Calculated properties

CoAl6Ge2 [P31m], neutral Ge vacancy, 27-atom cell; r2SCAN+SOC; N(E) within ~0.4 eV of EF 0.305 states/eV per atom
Mg4Sc3Ag intermetallic [P4/mmm], Hf atom occupying a Sc lattice site (14-fold site), on 1 of 12 sublattice sites; DFT (r2SCAN); N(E) within ~0.4 eV of EF 0.755 states/eV per atom
lanthanum platinum aluminum silicide La2Pt4Al3Si [P-4m2], Ni atom occupying a Pt lattice site (site 1 of 3), on 1 of 16 sublattice sites; DFT (r2SCAN); N(E) within ~0.4 eV of EF 0.569 states/eV per atom
W4CoCuAl10 intermetallic [P4/mmm], Mo atom occupying a W lattice site (next to 8 Al and 4 Co), 25% Mo-doped; PBEsol+SOC; N(E) within ~0.4 eV of EF 0.383 states/eV per atom; net μ_spin per cell 1.579 μ_B; maximum local spin moment 1.277 μ_B; largest magnitude of the atomic orbital moment μL 0.051 μ_B
Si6C [R3m], S substituting for C (site 1 of 2), 1 in 8; HISS; N(E) within ~0.4 eV of EF 0.011 states/eV per atom
zirconium titanium selenide ZrTi4Se10 [P-3m1]; HSE06+D3(BJ); N(E) within ~0.4 eV of EF 0.124 states/eV per atom
Pd7SiAl8 [I4/mmm], dopants close together; DFT-PBEsol; N(E) within ~0.4 eV of EF 0.280 states/eV per atom
sodium osmium oxide NaOsO3 [Pnma], (100) surface plane, film 5.4 angstroms in thickness; r2SCAN+rVV10; N(E) within ~0.4 eV of EF 0.592 states/eV per atom
titanium iron nitride Ti3FeN [Cmcm], P atom occupying a N lattice site, on 1 of 6 sublattice sites; HSE12; N(E) within ~0.4 eV of EF 0.287 states/eV per atom
L12 titanium trialuminide, In atom occupying a Ti lattice site, on 1 of 8 sublattice sites; hybrid DFT (HSE06); N(E) within ~0.4 eV of EF 0.423 states/eV per atom
GeSi2C2Sn [P63mc], neutral Ge vacancy, 36-atom cell; DFT (r2SCAN); N(E) within ~0.4 eV of EF 0.119 states/eV per atom
yttrium nickel silicide YNi3Si3 [I4/mmm], Au atom occupying a Ni lattice site (5-fold site), on 1 of 12 sublattice sites; DFT-PBEsol; N(E) within ~0.4 eV of EF 0.376 states/eV per atom
Ti4InSbN2 [P-6m2], neutral N self-interstitial, simulation box of 32 atoms; DFT-PBEsol; N(E) within ~0.4 eV of EF 0.548 states/eV per atom
WMoCuAl9 intermetallic [P312], neutral Al vacancy (site 1 of 4), simulation box of 36 atoms; DFT-PBEsol; N(E) within ~0.4 eV of EF 0.484 states/eV per atom
Hf2Nb2Ti3C7 [R-3m], Zr substituting for Hf, 25% Zr; N12; N(E) within ~0.4 eV of EF 0.234 states/eV per atom
rock salt lanthanum monosulfide, neutral La vacancy, simulation box of 32 atoms; DFT-PBEsol; N(E) within ~0.4 eV of EF 0.513 states/eV per atom